Simulation summary

With r2SCAN, we obtain for an O atom (neighbours Ga at 1.85 Å (which has 4 O), Ga at 1.87 Å (3 O), Ga at 2.00 Å (5 O); 2.74 Å from the defect) at an O vacancy (charge +1; the missing O was bonded to 3 Ga; nearest metals Ga at 1.6 Å, Ga at 1.9 Å, Ga at 2.7 Å, Zn at 3.2 Å and Zn at 3.2 Å) in a-Ga-Zn-O (cation ratio Ga:Zn = 1:1) (remark: a learned potential made the glass; this form is never the stable one in HSE06) a s-orbital spin population in the atom's PAW sphere of 0.006 electrons and a p-projected spin density integrated over the atomic PAW sphere of 0.083 electrons.
With HSE06 on r2SCAN geometries, we obtain for a Zn atom (neighbours O at 1.96, 1.99, 2.08 and 2.32 Å; nearest metal Ga at 2.78 Å; 1.64 Å from the defect) at an O vacancy (charge +1; the missing O was bonded to 2 Ga and 1 Zn; nearest metals Zn at 1.6 Å, Ga at 1.7 Å, Ga at 2.7 Å, Ga at 3.2 Å and Ga at 3.5 Å) in a-Ga-Zn-O (cation ratio Ga:Zn = 2:1) (remark: a learned potential made the glass; this form is never the stable one in HSE06) a s-orbital spin population in the atom's PAW sphere of 0.032 electrons, a p-projected spin density integrated over the atomic PAW sphere of 0.040 electrons and a spin-up minus spin-down d occupation in the atom's PAW sphere of 0.010 electrons.
With r2SCAN, we obtain for a Ga atom (neighbours O at 1.85, 1.88 and 1.89 Å; H at 2.06 Å; nearest metal Ga at 2.71 Å; 1.79 Å from the defect) with the most spin in its sphere at an O vacancy holding one H (charge 0; as H on metal; the missing O was bonded to 3 Ga; nearest metals Ga at 1.6 Å, Ga at 1.8 Å, Ga at 2.0 Å, Ga at 3.2 Å and Ga at 3.4 Å) in amorphous Ga2O3 (a-Ga2O3) (remark: a learned potential made the glass; this form is never the stable one in HSE06) a s-orbital spin population in the atom's PAW sphere of 0.063 electrons, a p-projected spin density integrated over the atomic PAW sphere of 0.061 electrons and a spin-up minus spin-down d occupation in the atom's PAW sphere of 0.010 electrons.
With HSE06 on r2SCAN geometries, we obtain for a Zn atom (neighbours O at 1.91, 1.95, 1.97 and 2.06 Å; H at 1.76 Å; nearest metal Ga at 3.08 Å; 1.76 Å from the defect) at interstitial H (charge 0; as H on metal; nearest metals Zn at 1.7 Å, Zn at 1.8 Å, Ga at 3.1 Å, Ga at 3.2 Å and Zn at 3.7 Å) in amorphous In-Ga-Zn-O (In:Ga:Zn = 1:1:4) (remark: a learned potential made the glass; the structure isn't a minimum in HSE06; this form is never the stable one in HSE06) a s-orbital spin population in the atom's PAW sphere of -0.016 electrons, a p-projected spin density integrated over the atomic PAW sphere of -0.008 electrons and a spin-up minus spin-down d occupation in the atom's PAW sphere of 0.082 electrons.
With LAK on r2SCAN geometries, we obtain for a Ga atom (neighbours O at 1.82, 1.83, 1.85 and 1.89 Å; nearest metal Zn at 3.13 Å; 4.71 Å from the defect) at an O vacancy (charge +1; the missing O was bonded to 2 Ga and 1 Zn; nearest metals Ga at 1.8 Å, Zn at 2.1 Å, Ga at 2.7 Å, Zn at 3.1 Å and Zn at 3.6 Å) in a-InGaZnO4 at a low density of 5.24 g/cm³ (remark: a learned potential made the glass; this form is never the stable one in HSE06) a s-orbital spin population in the atom's PAW sphere of 0.003 electrons, a p-projected spin density integrated over the atomic PAW sphere of 0.003 electrons and a spin-up minus spin-down d occupation in the atom's PAW sphere of 0.001 electrons.
With r2SCAN, we obtain for an In atom (neighbours O at 2.11, 2.11, 2.12, 2.19 and 2.25 Å; nearest metal In at 3.14 Å; 2.17 Å from the defect) at an O vacancy (charge +1; the missing O was bonded to 3 In; nearest metals In at 1.7 Å, In at 2.2 Å, In at 2.3 Å, Ga at 3.1 Å and Zn at 3.4 Å) in amorphous In-Ga-Zn-O (In:Ga:Zn = 2:3:1) (remark: a learned potential made the glass; this form is never the stable one in HSE06) a s-orbital spin population in the atom's PAW sphere of 0.012 electrons, a p-projected spin density integrated over the atomic PAW sphere of 0.008 electrons and a spin-up minus spin-down d occupation in the atom's PAW sphere of 0.006 electrons.
Calculations on a Ga atom (neighbours O at 1.87, 1.88 and 1.88 Å; nearest metal Ga at 3.12 Å; 1.55 Å from the defect) with the most spin in its sphere at an O vacancy (charge +1; the missing O was bonded to 3 Ga; nearest metals Ga at 1.5 Å, Ga at 2.4 Å, Ga at 2.7 Å, Ga at 2.8 Å and Ga at 3.1 Å) in a-In-Ga-O (cation ratio In:Ga = 1:5) with r2SCAN (remark: a learned potential made the glass; it may ionize in a larger cell; this form is never the stable one in HSE06) yield a s-orbital spin population in the atom's PAW sphere of 0.171 electrons, a p-projected spin density integrated over the atomic PAW sphere of 0.101 electrons and a spin-up minus spin-down d occupation in the atom's PAW sphere of 0.000 electrons.
Calculations on an H atom (neighbours Ga at 1.62 Å (which has 3 O), Ga at 1.95 Å (3 O); nearest O at 2.70 and 2.72 Å) at an O vacancy holding one H (charge 0; as H on metal; the missing O was bonded to 3 Ga; nearest metals Ga at 1.7 Å, Ga at 2.2 Å, Ga at 2.3 Å, Zn at 3.2 Å and Ga at 3.5 Å) in a-Ga-Zn-O (cation ratio Ga:Zn = 5:1) with LAK on r2SCAN geometries (remark: a learned potential made the glass; this form is never the stable one in HSE06) yield a s-orbital spin population in the atom's PAW sphere of 0.006 electrons.
Calculations on an In atom (neighbours O at 2.04, 2.08, 2.19 and 2.20 Å; nearest metal Zn at 3.01 Å; 1.9 Å from the defect) with the most spin in its sphere at an O vacancy (charge +1; the missing O was bonded to 4 In; nearest metals In at 1.9 Å, In at 2.2 Å, In at 2.3 Å, In at 2.4 Å and Ga at 3.4 Å) in amorphous In-Ga-Zn oxide (In:Ga:Zn = 3:1:2) with LAK on r2SCAN geometries (remark: a learned potential made the glass; it may ionize in a larger cell) yield a s-orbital spin population in the atom's PAW sphere of 0.093 electrons, a p-projected spin density integrated over the atomic PAW sphere of 0.079 electrons and a spin-up minus spin-down d occupation in the atom's PAW sphere of 0.006 electrons.
Calculations on an O atom (neighbours Zn at 1.95 Å (which has 4 O), Zn at 2.02 Å (5 O), Zn at 2.11 Å (3 O), In at 2.36 Å (6 O); 3.53 Å from the defect) at an O vacancy holding one H (charge 0; as H on metal; the missing O was bonded to 1 Ga and 2 Zn; nearest metals Ga at 1.8 Å, Zn at 2.1 Å, Zn at 2.7 Å, Zn at 2.8 Å and Zn at 3.7 Å) in amorphous In-Ga-Zn-O (In:Ga:Zn = 1:1:2) with HSE06 on r2SCAN geometries (remark: a learned potential made the glass; it may ionize in a larger cell; this form is never the stable one in HSE06) yield a s-orbital spin population in the atom's PAW sphere of 0.012 electrons and a p-projected spin density integrated over the atomic PAW sphere of 0.049 electrons.
With r2SCAN, we obtain for an O atom (neighbours Zn at 1.91 Å (which has 4 O), Zn at 2.00 Å (4 O), In at 2.15 Å (5 O), In at 2.27 Å (4 O); 2.49 Å from the defect) at an O vacancy holding one H (charge 0; as H on metal; the missing O was bonded to 1 In and 3 Zn; nearest metals In at 1.9 Å, Zn at 1.9 Å, In at 2.4 Å, In at 2.6 Å and Zn at 3.2 Å) in a-In-Zn-O (cation ratio In:Zn = 1:2) (remark: a learned potential made the glass; it may ionize in a larger cell; this form is never the stable one in HSE06) a s-orbital spin population in the atom's PAW sphere of 0.007 electrons and a p-projected spin density integrated over the atomic PAW sphere of 0.068 electrons.
With LAK on r2SCAN geometries, we obtain for an O atom (neighbours Zn at 1.98 Å (which has 3 O), Zn at 2.06 Å (4 O), In at 2.16 Å (5 O), Zn at 2.21 Å (4 O); 1.69 Å from the defect) at an O vacancy (charge +1; the missing O was bonded to 1 In and 3 Zn; nearest metals Zn at 1.6 Å, In at 2.1 Å, Zn at 2.1 Å, Zn at 2.5 Å and Zn at 3.1 Å) in amorphous In-Zn oxide (In:Zn = 1:3) (remark: a learned potential made the glass; it may ionize in a larger cell; this form is never the stable one in HSE06) a s-orbital spin population in the atom's PAW sphere of 0.007 electrons and a p-projected spin density integrated over the atomic PAW sphere of 0.052 electrons.
Calculations on a Zn atom (neighbours O at 1.90, 1.94 and 2.06 Å; H at 1.62 Å; nearest metal Ga at 2.99 Å; 1.62 Å from the defect) at interstitial H (charge 0; as H on metal; nearest metals Zn at 1.6 Å, In at 2.2 Å, Ga at 2.5 Å, Ga at 3.1 Å and Ga at 3.2 Å) in amorphous In-Ga-Zn-O (In:Ga:Zn = 1:3:2) with LAK on r2SCAN geometries (remark: a learned potential made the glass; the structure isn't a minimum in HSE06; this form is never the stable one in HSE06) yield a s-orbital spin population in the atom's PAW sphere of 0.005 electrons, a p-projected spin density integrated over the atomic PAW sphere of 0.013 electrons and a spin-up minus spin-down d occupation in the atom's PAW sphere of 0.026 electrons.
With r2SCAN, we obtain for an In atom (neighbours O at 2.11, 2.11, 2.12, 2.14 and 2.22 Å; nearest metal In at 3.25 Å; 2.69 Å from the defect) at interstitial H (charge 0; as H on metal; nearest metals Zn at 1.7 Å, In at 2.5 Å, In at 2.7 Å, Zn at 2.9 Å and In at 3.1 Å) in amorphous In-Ga-Zn-O (In:Ga:Zn = 4:1:1) (remark: a learned potential made the glass; the structure isn't a minimum in HSE06; this form is never the stable one in HSE06) a s-orbital spin population in the atom's PAW sphere of -0.003 electrons, a p-projected spin density integrated over the atomic PAW sphere of -0.003 electrons and a spin-up minus spin-down d occupation in the atom's PAW sphere of -0.001 electrons.
Calculations on an O atom (neighbours Ga at 1.87 Å (which has 4 O), Ga at 1.88 Å (4 O), In at 2.12 Å (4 O); 2.82 Å from the defect) at an O vacancy (charge +1; the missing O was bonded to 1 In, 1 Ga and 1 Zn; nearest metals Ga at 1.7 Å, In at 1.9 Å, Zn at 2.0 Å, Ga at 3.2 Å and Zn at 3.5 Å) in amorphous In-Ga-Zn-O (In:Ga:Zn = 2:1:1) with r2SCAN (remark: a learned potential made the glass; this form is never the stable one in HSE06) yield a s-orbital spin population in the atom's PAW sphere of 0.006 electrons and a p-projected spin density integrated over the atomic PAW sphere of 0.046 electrons.
Calculations on an In atom (neighbours O at 2.08, 2.12, 2.12, 2.18 and 2.23 Å; nearest metal Ga at 2.92 Å; 4.0 Å from the defect) at an O vacancy (charge +1; the missing O was bonded to 1 In, 1 Ga and 1 Zn; nearest metals In at 1.9 Å, Zn at 2.0 Å, Ga at 2.6 Å, Ga at 3.7 Å and Ga at 3.9 Å) in amorphous In-Ga-Zn-O (In:Ga:Zn = 1:2:1) with HSE06 on r2SCAN geometries (remark: a learned potential made the glass; this form is never the stable one in HSE06) yield a s-orbital spin population in the atom's PAW sphere of 0.001 electrons, a p-projected spin density integrated over the atomic PAW sphere of 0.000 electrons and a spin-up minus spin-down d occupation in the atom's PAW sphere of 0.000 electrons.
With LAK on r2SCAN geometries, we obtain for a Zn atom (neighbours O at 1.93, 1.98, 2.01, 2.22 and 2.37 Å; nearest metal Zn at 3.03 Å; 3.54 Å from the defect) at interstitial H (charge 0; as H on metal; nearest metals Zn at 1.6 Å, Zn at 1.8 Å, Zn at 2.4 Å, Zn at 3.2 Å and Zn at 3.3 Å) in amorphous In-Ga-Zn-O (In:Ga:Zn = 5:1:6) (remark: a learned potential made the glass; the structure isn't a minimum in HSE06; this form is never the stable one in HSE06) a s-orbital spin population in the atom's PAW sphere of -0.003 electrons, a p-projected spin density integrated over the atomic PAW sphere of -0.001 electrons and a spin-up minus spin-down d occupation in the atom's PAW sphere of 0.010 electrons.
With HSE06 on r2SCAN geometries, we obtain for a Ga atom (neighbours O at 1.83, 1.84 and 1.88 Å; nearest metal Zn at 2.92 Å; 1.84 Å from the defect) with the most spin in its sphere at an O vacancy (charge +1; the missing O was bonded to 1 In, 1 Ga and 2 Zn; nearest metals Ga at 1.8 Å, In at 2.0 Å, Zn at 2.1 Å, Zn at 2.1 Å and Zn at 3.5 Å) in amorphous In-Ga-Zn oxide (In:Ga:Zn = 1:3:6) (remark: a learned potential made the glass; this form is never the stable one in HSE06) a s-orbital spin population in the atom's PAW sphere of 0.097 electrons, a p-projected spin density integrated over the atomic PAW sphere of 0.098 electrons and a spin-up minus spin-down d occupation in the atom's PAW sphere of 0.011 electrons.
With HSE06 on r2SCAN geometries, we obtain for an In atom (neighbours O at 2.08, 2.12, 2.15, 2.17, 2.33 and 2.46 Å; nearest metal Zn at 2.97 Å; 5.21 Å from the defect) at an O vacancy (charge +1; the missing O was bonded to 4 Zn; nearest metals Zn at 1.8 Å, Zn at 1.9 Å, Zn at 2.0 Å, Zn at 2.5 Å and Zn at 3.2 Å) in a-In-Zn-O (cation ratio In:Zn = 1:5) (remark: a learned potential made the glass; this form is never the stable one in HSE06) a s-orbital spin population in the atom's PAW sphere of 0.001 electrons, a p-projected spin density integrated over the atomic PAW sphere of 0.001 electrons and a spin-up minus spin-down d occupation in the atom's PAW sphere of 0.001 electrons.
Calculations on a Ga atom (neighbours O at 1.88, 1.90, 1.94 and 2.13 Å; nearest metal In at 3.00 Å; 1.93 Å from the defect) at an O vacancy (charge +1; the missing O was bonded to 1 In and 2 Ga; nearest metals Ga at 1.5 Å, Ga at 1.9 Å, In at 2.4 Å, Ga at 3.5 Å and Ga at 3.5 Å) in a-In-Ga-O (cation ratio In:Ga = 1:2) with HSE06 on r2SCAN geometries (remark: a learned potential made the glass; this form is never the stable one in HSE06) yield a s-orbital spin population in the atom's PAW sphere of 0.027 electrons, a p-projected spin density integrated over the atomic PAW sphere of 0.044 electrons and a spin-up minus spin-down d occupation in the atom's PAW sphere of 0.013 electrons.
Calculations on an H atom (neighbours Ga at 1.69 Å (which has 3 O), Zn at 1.75 Å (3 O); nearest O at 2.65 and 2.75 Å) at an O vacancy holding one H (charge 0; as H on metal; the missing O was bonded to 1 Ga and 2 Zn; nearest metals Ga at 1.8 Å, Zn at 1.9 Å, Zn at 2.1 Å, Zn at 3.0 Å and Ga at 3.4 Å) in amorphous Ga-Zn oxide (Ga:Zn = 1:2) with LAK on r2SCAN geometries (remark: a learned potential made the glass; this form is never the stable one in HSE06) yield a s-orbital spin population in the atom's PAW sphere of 0.000 electrons.
Calculations on an In atom (neighbours O at 2.14, 2.16, 2.17, 2.18, 2.18 and 2.39 Å; nearest metal Ga at 3.02 Å; 5.08 Å from the defect) at an O vacancy (charge +1; the missing O was bonded to 3 In; nearest metals In at 1.7 Å, In at 2.2 Å, In at 2.3 Å, In at 3.2 Å and In at 3.6 Å) in amorphous In-Ga-Zn-O (In:Ga:Zn = 10:1:1) with r2SCAN (remark: a learned potential made the glass; this form is never the stable one in HSE06) yield a s-orbital spin population in the atom's PAW sphere of 0.002 electrons, a p-projected spin density integrated over the atomic PAW sphere of 0.001 electrons and a spin-up minus spin-down d occupation in the atom's PAW sphere of 0.001 electrons.
Calculations on a Ga atom (neighbours O at 1.85, 1.91, 1.92 and 2.03 Å; H at 1.87 Å; nearest metal Ga at 2.86 Å; 1.87 Å from the defect) at an O vacancy holding two H (charge +1; as H2; the missing O was bonded to 1 In and 2 Ga; nearest metals Ga at 2.1 Å, In at 2.5 Å, Ga at 2.6 Å, Ga at 2.9 Å and Ga at 3.4 Å) in amorphous In-Ga-Zn oxide (In:Ga:Zn = 1:4:1) with HSE06 on r2SCAN geometries (remark: a learned potential made the glass; this form is never the stable one in HSE06) yield a s-orbital spin population in the atom's PAW sphere of 0.031 electrons, a p-projected spin density integrated over the atomic PAW sphere of 0.057 electrons and a spin-up minus spin-down d occupation in the atom's PAW sphere of 0.018 electrons.
With LAK on r2SCAN geometries, we obtain for a Zn atom (neighbours O at 1.88, 1.99, 2.02 and 2.13 Å; nearest metal Zn at 2.79 Å; 4.58 Å from the defect) at an O vacancy (charge +1; the missing O was bonded to 2 In and 1 Zn; nearest metals In at 2.0 Å, Zn at 2.1 Å, In at 2.2 Å, Ga at 3.5 Å and In at 3.5 Å) in amorphous In-Ga-Zn-O (In:Ga:Zn = 4:2:3) (remark: a learned potential made the glass; it may ionize in a larger cell; this form is never the stable one in HSE06) a s-orbital spin population in the atom's PAW sphere of 0.006 electrons, a p-projected spin density integrated over the atomic PAW sphere of 0.004 electrons and a spin-up minus spin-down d occupation in the atom's PAW sphere of 0.001 electrons.
Calculations on a Zn atom (neighbours O at 1.97, 1.98, 2.01 and 2.02 Å; nearest metal Zn at 3.03 Å; 2.3 Å from the defect) at an O vacancy holding two H (charge +1; as two H on metals; the missing O was bonded to 2 Ga and 1 Zn; nearest metals Ga at 1.7 Å, Zn at 1.8 Å, Ga at 2.9 Å, Zn at 3.5 Å and Zn at 3.5 Å) in amorphous Ga-Zn oxide (Ga:Zn = 1:5) with HSE06 on r2SCAN geometries (remark: a learned potential made the glass; this form is never the stable one in HSE06) yield a s-orbital spin population in the atom's PAW sphere of -0.004 electrons, a p-projected spin density integrated over the atomic PAW sphere of -0.004 electrons and a spin-up minus spin-down d occupation in the atom's PAW sphere of 0.008 electrons.